Within r2SCAN, the point defect Zn_Cu in tetragonal Pd₄Cu intermetallic in I4/mmm, no. 139 (1 in 5) is found to have a cell parameter a of 2.753 Å, a lattice parameter c of 18.87 Å, an average bond length at the dopant site (12 nearest neighbors) of 2.663 Å and a relative variation of the volume per atom of 0.365 %.
The (100) surface of NiCu5 in C2/m (11.3 Å film) was studied in LDA, where its electron work function equals 4.61 eV.
A (100) slab of orthorhombic barium nickel oxide BaNiO₂ in Cmcm, no. 63 (5.6 Å film) was studied in r2SCAN, where its surface energy per unit area equals 1.09 J m-2.
A (100) slab of tetragonal Nb₃Al₂ intermetallic in P4/mbm, no. 127 (10.4 Å film) was studied in r2SCAN, where its average nearest-neighbour interatomic distance equals 2.623 Å, its slab thickness d between the centres of the outermost atoms equals 9.230 Å and its shortest interatomic distance equals 2.534 Å.
Within SOGGA, the point defect Ta_Nb in cubic NbCo₄Al intermetallic in F4̄3m, no. 216 (1 in 4) is found to have a DOS near EF (about ±0.4 eV) of 1.245 states/eV per atom, a near-EF spin polarization of -4.30 %, a total spin magnetic moment of the cell of 1.297 μB and a maximum site-projected spin moment of 0.102 μB.
Within r²SCAN+rVV10, a (110) slab of tetragonal titanium iridium oxide TiIrO₄ in I4₁md, no. 109 (9.3 Å film) (remark: doubtful: it includes the strain energy of another functional's geometry) is found to have a surface energy per unit area of 1.85 J m-2.
Within PBEsol, the point defect Ru_Ta (6-fold site) in orthorhombic LiSrHTa₂O₇ in Ama2, no. 40 (12.5% Ru) (remark: doubtful: two programs disagree under PBEsol) is found to have a maximum site-projected spin moment of 1.542 μB.
Within PBEsol, CsRhSe2 in R-3m is found to have a mean atomic volume of 24.5 A^3/atom.
Within r2SCAN, the (100) surface of K2SnBr4 in C2/m (6.2 Å film) is found to have a theoretical energy band gap of 3.12 eV.
Within r2SCAN, Sn substituting for Al in MoPd6Al in P4/mmm (1 in 4) is found to have a DOS near EF (about ±0.4 eV) of 0.544 states/eV per atom, a near-EF spin polarization of 38.04 % and a maximum site-projected spin moment of 1.057 μB.
Within HSE06, the neutral point defect V_Mg (site 1 of 3) in monoclinic Mg₅Ag₆Al intermetallic in C2/m, no. 12 (24-atom cell) is found to have a DOS near EF (about ±0.4 eV) of 0.235 states/eV per atom.
The neutral point defect Gaᵢ in monoclinic indium chromium gallium fluoride InCrGaF₆ in C2, no. 5 (27-atom cell) was studied in LDA+U, where its total spin magnetic moment of the cell equals 11 μB and its maximum site-projected spin moment equals 3.750 μB.
CaCuO2 in Cmmm was studied in AM05, where its DOS near EF (about ±0.2 eV) equals 0.239 states/eV per atom.
Within HSE12s, a (110) slab of triclinic V₂Mo₁₃ intermetallic in P1̄, no. 2 (8.3 Å film) (remark: doubtful: it includes the strain energy of another functional's geometry) is found to have a surface energy per unit area of 3.75 J m-2.
A neutral O vacancy in BaLaAl2O6 in Fm-3m (40-atom cell, from the pure elements) was studied in r²SCAN+D3(BJ)-ATM, where its E_form equals 0.22 eV.
Within HSE06, the neutral point defect V_Ba in monoclinic BaAg₂SiSe₂Te₂ in C2, no. 5 (32-atom cell, from the pure elements) (remark: doubtful: it includes the strain energy of another functional's geometry) is found to have an E_form of 5.78 eV.
monoclinic NbMo₂SSe₅ in Cm, no. 8 was studied in r²SCAN+D3(BJ), where its cell parameter a equals 17.38 Å, its b lattice parameter equals 3.346 Å, its lattice parameter c equals 6.607 Å, its ρ equals 6.429 g cm⁻³, its average nearest-neighbour interatomic distance equals 2.494 Å and its lattice parameter β (conventional cell) equals 106.9 deg.
The point defect Sc_Hf in tetragonal hafnium silicide Hf₂Si in I4/mcm, no. 140 (1 in 16) was studied in r²SCAN+D3(BJ)+SOC (remark: doubtful: it includes the strain energy of another functional's geometry), where its substitution energy equals 0.42 eV.
Within PBEsol, the (010) surface of CoMnS3 in P21/m (9.8 Å film) (remark: doubtful) is found to have an electron work function of 5.28 eV.
Within r2SCAN, hexagonal ZrAu₃Al₂ intermetallic in P6₃/mmc, no. 194 is found to have a cell parameter a of 4.421 Å and a lattice parameter c of 12.43 Å.
Within PBEsol, the neutral point defect Ge_As (site 4 of 4) in a sheet of GeAs₂ (48-atom cell) is found to have an electron work function of 4.74 eV.
Within HSE06, a (110) slab of cubic ZrCu₂Ga intermetallic in Fm3̄m, no. 225 (8.7 Å film) is found to have a theoretical energy band gap of 0.00 eV.
The (0001) surface of UPt3 in P63/mmc (9.9 Å film) was studied in PBEsol, where its electron work function equals 4.45 eV.
Within HSE06, orthorhombic Cs₄BaCaCl₄IBr₃ in Amm2, no. 38 (remark: doubtful) is found to have a reciprocal of the direction-averaged inverse hole effective mass of 2.565 mₑ.